Calculated properties

| Formula | Symmetry | System | observed | Theory | Calculated band gap [eV] |
|---|---|---|---|---|---|
| In6As5N | P31m | - | - | hybrid DFT (HSE06) | 0.00 |
| VTaNbC3 | C2 | - | - | hybrid DFT (HSE06) | 0.00 |
| BaLuO6Br | P312 | under 9 GPa | - | HSE03 | 2.82 |
| YSeF | Pnma | - | - | HISS | 3.83 |
| BaB2SiS6 | P1 | - | - | vdW-DF3-opt1 | 2.59 |
| CrSnO2 | P63/mmc | +1.5% biaxial strain in the (11-20) plane | - | r2SCAN+rVV10 | 0.00 |
| RbNaLiSb | R3m | - | - | HSE12s | 0.61 |
| wurtzite SiC | - | -0.75% (11-20) biaxial strain | unstrained SiC (2H, P63mc): band gap 3.3 eV (indirect) | hybrid DFT (HSE06) | 3.15 |
| TlGaCl2F4 | C2/m | - | - | DFT (PBEsol) | 1.14 |
| CaFeO4 | I4_1/a | - | - | DFT (PBEsol) | 0.54 |
| Mg3InAlS6 | R3m | - | - | B1WC | 1.54 |
| MgZn2STe2 | Imm2 | - | - | DFT (r2SCAN) | 1.65 |